Calculated properties

Compound & Space group & System & Functional & Remark & Result \\
\hline
otherwise unpassivated Si(001)-(2×1) & - & reaction Si2H5* → SiH2* + SiH3* (decomposition of an adsorbed fragment; the group's SiH3 moves to a surface Si atom that is three or more bonds from its site, and its Si atom bonds to a surface Si atom that is bonded to its site) at neighbouring atoms of two dimers in one row (Si-Si2H5 and Si-H), slab model with a 2.36 nm² lateral cell & transition-state theory on HSE06-D3(BJ)//r2SCAN+rVV10 & r2SCAN+rVV10 missed its lab check on barriers; a bare dimer is flat rather than buckled in some state; a spin crossing wasn't calculated; an unconfirmed saddle & log10 of the rate constant of crossing the barrier in s⁻¹ (400 °C) 6.6; log10 of the rate constant of crossing the barrier in s⁻¹ (600 °C) 8.0; log10 of the rate constant of crossing the barrier in s⁻¹ (800 °C) 8.9; log10 of the rate constant of crossing the barrier in s⁻¹ (1000 °C) 9.5 \\
bare Ru(0001) surface & - & surface Ru atom (bonded to 9 Ru, and to Cl and Al of the adsorbate; level with the adsorbate-free surface's top heavy atom) beside reacted AlMeCl2 (split into CH3AlCl (on Ru) and Cl (on Ru)), adsorbed at an areal density of 0.99/nm² & r2SCAN on r2SCAN+rVV10 geometries & other products may be lower & Bader charge of Ru (ground state) 0.06 e; Bader charge of Ru (with the core hole, counting its charge) -0.22 e \\
rock-salt MgO supercell with 4 of its 16 Mg atoms replaced by Be & - & single quasirandom P1 structure, (001) thin film at a biaxial misfit strain of -1%, pseudocubic lattice parameters a ≤ b & r2SCAN+rVV10 & this method missed its lab check; r2SCAN+rVV10 missed a lab check of how strain shifts anatase's soft mode & soft-mode frequency along a 399 cm-1; soft-mode frequency along b 406 cm-1; soft-mode frequency along c 409 cm-1; soft-mode share of the ionic permittivity along a 0.08; soft-mode share of the ionic permittivity along b 0.07; soft-mode share of the ionic permittivity along c 0.08 \\
the reaction HCN* → CH* + N* on Si-terminated NiSi2(111) & - & - & RPBE//rev-vdW-DF2 & only an estimate, as no saddle converged & activation barrier from the adsorbed reactant 2.24 eV; energy of the transition state relative to the gas-phase reactant 1.90 eV \\
single Co adatom on a free-standing pristine 1T-TiS2 monolayer & - & - & r2SCAN+rVV10 & not checked against measurements & barrier to pass through the sheet from where it lands 2.03 eV \\
adsorbed CH2C on Rh(111) with preadsorbed CO at 6.0 per nm² & - & slab area 1.01 × 10⁻¹⁴ cm² per cell & RPBE//rev-vdW-DF2 & the same calculation in rev-vdW-DF2 missed its lab check on clean surfaces & formation energy (against CH4(g) and H2(g)) 2.46 eV; change in adsorption energy from the clean surface (positive if weaker) 0.12 eV \\
YGaI & P-3m1 & r2SCAN-optimized geometry & DFT-PBEsol & without dispersion, so weakly bound layers or chains may lie too far apart & ballistic conductance per area (across the (0001) plane) 0.0416 ×10¹⁵ S/m²; ballistic conductance per area (across the (10-10) plane) 0.109 ×10¹⁵ S/m²; ballistic conductance per area (across the (11-20) plane) 0.110 ×10¹⁵ S/m²; ballistic conductance per area (across the (10-11) plane) 0.107 ×10¹⁵ S/m² \\
CrB-type YSi & Cmcm & - & DFT-r2SCAN & not checked against measurements & ballistic conductance per area (across the (111) plane) 0.518 ×10¹⁵ S/m²; ballistic conductance per area (mean over all planes) 0.422 ×10¹⁵ S/m² \\
In2O3 (amorphous) & - & In atom (bonded to 5 O at 2.10 to 2.18 Å), no defects, quench #3 & LAK on r2SCAN geometries & such values missed their lab check, which had only other elements; a learned potential made the glass & quadrupole coupling C_Q of ¹¹⁵In -126 MHz \\
AlCl3 adsorbed on bare Cu(111) & - & coverage 1.14 per nm², intact & r2SCAN+rVV10 & this method missed its lab check & adsorption energy (against half a free Al2Cl6 molecule) -0.90 eV \\
CNH2 on Si-terminated NbSi2(10-12) & - & - & rev-vdW-DF2 & this method missed its lab check; the surface itself rearranges & formation energy (against CH4(g), NH3(g) and H2(g)) 1.18 eV \\
amorphous 4:1:1 indium-gallium-zinc oxide & - & O atom (of a hydroxyl; neighbours Ga at 2.00 Å (which has 6 O), In at 2.18 Å (6 O), In at 2.51 Å (6 O); H at 0.993 Å; 0.99 Å from the defect) at interstitial H (charge +1; as a hydroxyl; nearest metals Ga at 2.4 Å, In at 2.6 Å, In at 2.6 Å, In at 2.9 Å and Ga at 3.2 Å) & DFT-r2SCAN & such values missed their lab check; a learned potential made the glass & quadrupole coupling C_Q of ¹⁷O -4.65 MHz; field-gradient asymmetry η 0.06 \\
I in place of one W atom 4.6 Å below the W(100) surface & - & - & r2SCAN+rVV10 on rescaled rev-vdW-DF2 geometries & the same calculation in rev-vdW-DF2 missed its lab check on pure metals & substitution energy (I taken from gaseous HI minus ½ H2, W returned to solid W) 5.77 eV \\
single tantalum atom adsorbed on the Si/Ta-terminated (101) face of Ta2Si in the CuAl2 structure & - & non-reconstructed surface, lowest-γ termination & RPBE & the same calculation in r2SCAN missed its lab check on pure metals' adatoms; its lowest form is Ta on Si's site plus Si adatom; this ideal face wouldn't be stable in equilibrium & migration barrier (along [-1-11]) 1.49 eV; activation energy of diffusion, formation plus migration (along [-1-11], stoichiometric crystal at 300 °C) 1.77 eV; migration barrier counted from the lowest metastable state on its path (along [-1-11]) 1.28 eV \\
gas-phase reaction cyclo[CH2CH2CH2CHCH] → cyclo[CH2CH2CHCHCH] + H & - & - & optB88-vdW//PBE0-D3(BJ) & not checked against measurements & reaction enthalpy at 298 K 336.2 kJ/mol \\
β-Si3N4(0001) with 6.0 OH and 6.0 NH per nm² & - & reaction O-H* + HfCpCl3 → O-HfCl3* + CpH (HfCpCl3 = trichloro(cyclopentadienyl)hafnium), 1.50 nm² cell & optB88-vdW//r2SCAN+rVV10 & not checked against measurements; the slab has a lower form & reaction energy (from the separated reactants to the adsorbed products) -0.72 eV; reaction energy (from the separated reactants to the separated products) -0.14 eV; desorption energy of the gaseous product 0.58 eV \\